Simulation summary

## tetragonal Ca₂Zn₃InGa₄ in #115, neutral Ga-on-Zn antisite (GaZn) (8-fold site), supercell size: 30 atoms, reference: pure elements
PET-OMAD-S (machine-learned potential) results
defect formation energy: 0.0 eV

## tetragonal Au₆CuIn₂ in #136
PET-OMat-S (machine-learned potential) results
formation enthalpy: -0.1 eV atom⁻¹

## (112̄0)-oriented hexagonal Au₃Zn surface in #187, 5.8 Å slab
DFT-r2SCAN results
E_surf: 0.9 J m⁻²

## GaAl4N5 in Immm, (001) surface, 7.2 Å film
LAK results
remark: doubtful: it includes the strain energy of another functional's geometry
E_surf: 3.4 J m⁻²

## (110)-oriented tetragonal Y₅PdCu₄ surface in #123, 9.7 Å slab
PET-OMAD-S (machine-learned potential) results
E_surf: 1.0 J m⁻²

## (110)-oriented tetragonal TiPd₃Zn₂ surface in #123, 8.1 Å slab
HSE03 results
theoretical band-gap energy: 0.0 eV

## (101̄1)-oriented hexagonal ZrTi₆Sb₆ surface in #191, 12.9 Å slab
optB88-vdW results
work function: 4.0 eV

## zinc-blende indium(III) antimonide, Pd substitutional on In (PdIn), 1/16 substitution
DFT-PBEsol results
remark: doubtful
total magnetic moment per cell: 0.128 Bohr magnetons
highest spin magnetic moment among all atomic sites: 0.011 Bohr magnetons

## Cd3Zn2S2Te3 in Imm2
DFT-PBEsol results
volume per atom: 28 Å³ per atom

## monoclinic CuAlTe₂ (copper aluminum telluride) in #6
rVV10 results
remark: without LO-TO splitting
maximum zone-center phonon frequency (no LO-TO splitting): 321 cm-1

## Mo2Se3Te in R3m, neutral Mo-on-Te antisite, 24-atom cell
DD-PBE0 results
total magnetic moment per cell: 2 Bohr magnetons
highest spin magnetic moment among all atomic sites: 1.427 Bohr magnetons

## ZrTa2C3 in C2/c, neutral H interstitial, 36-atom cell
DFT-HSE06 results
density of states within about 0.4 eV of the Fermi energy: 0.225 states/eV per atom

## orthorhombic ordered ScOCl₀.₅Br₀.₅ in #25, sheet, 1-layer-thick film
DFT (LDA) results
remark: doubtful
IP: 7.6 eV

## (112̄0)-oriented hexagonal Nb₄NiInC₂ surface in #187, 7.8 Å slab
DFT-HSE06 results
remark: doubtful: it includes the strain energy of another functional's geometry
E_surf: 2.5 J m⁻²

## monoclinic Ca₄Ti₄O₁₁ in #6, neutral Ti vacancy (VTi) (5-fold site), supercell size: 38 atoms, reference: pure elements
SOGGA11 results
remark: doubtful: it includes the strain energy of another functional's geometry
defect formation energy: 2.5 eV

## Ti2VO6 in Pnnm, (100) surface, 9.3 Å film
DFT-HSE06 results
highest spin magnetic moment among all atomic sites: 1.532 Bohr magnetons

## trigonal Cd₂HgSeTe₂ in #156, neutral Hg vacancy (VHg) (site 1 of 2), supercell size: 36 atoms, reference: pure elements
TM results
remark: doubtful: it includes the strain energy of another functional's geometry
defect formation energy: 1.5 eV

## cubic ScNi₄Cu in #216, neutral Sc-on-Cu antisite (ScCu), supercell size: 24 atoms, reference: pure elements
DFT-r2SCAN results
remark: doubtful
defect formation energy: -1.6 eV

## (010)-oriented monoclinic AgCdInSe₃ surface in #8, 6.4 Å slab
PBEsol+D3(BJ) results
theoretical band-gap energy: 1.1 eV

## monoclinic SnPd₇Te₈ in #8, well-separated dopants
DFT-PBEsol results
remark: doubtful
E_int of the pair (< 0 for attraction): 0.197 eV

## Ga3Al2P3Sb2 in Imm2, (100) surface, 8.1 Å film
DFT-HSE06 results
CBM depth below vacuum: 3.9 eV

## ScTa2Ga4 in I4/mmm, (101) surface, 4.2 Å film
r²SCAN-L results
theoretical band-gap energy: 0.0 eV

## orthorhombic NbW₂MoS₈ in #25, Ta substitutional on W (TaW) (site 2 of 2), 1/4 substitution
rev-vdW-DF2 results
density of states within about 0.4 eV of the Fermi energy: 0.432 states/eV per atom

## (112̄0)-oriented rhombohedral Be₆NiZn surface in #166, 5.5 Å slab
DFT-HSE06 results
work function: 5.0 eV

## monoclinic Au₃Al₃SeS₅ in #8
HISS results
remark: doubtful
direction-averaged hole mass mh (harmonic mean): 0.572 m0

## (112̄0)-oriented rhombohedral Ba₂MgAu₆Al surface in #166, 10.3 Å slab
DFT (LDA) results
work function: 4.2 eV

## hexagonal ZrPtGa in #194, neutral Pt vacancy (VPt), periodic cell with 36 atoms
DFT-r2SCAN results
density of states within about 0.4 eV of the Fermi energy: 0.552 states/eV per atom

## orthorhombic Si (silicon) in #17, B on a lattice site (BSi) (site 7 of 7), 1/36 substitution
DFT-PBEsol results
energy of substitution: 1.0 eV

## ZrVO4 in C2/m
r²SCAN+rVV10 results
highest spin magnetic moment among all atomic sites: 0.782 Bohr magnetons

## (112̄0)-oriented hexagonal RbCaCO₃F surface in #187, 7.7 Å slab
r²SCAN+D3(BJ)-ATM results
IP: 5.8 eV

## triclinic BiTeO₄ in #1, Sb substitutional on Bi (SbBi) (site 3 of 3), 1/8 substitution
DD-RSH-CAM results
theoretical widest gap in the density of states around EF: 4.109 eV
theoretical highest occupied to lowest unoccupied eigenvalue gap: 4.109 eV

## (112̄0)-oriented rhombohedral SrMgAuAg surface in #160, 9.4 Å slab
DFT-PBEsol results
work function: 3.5 eV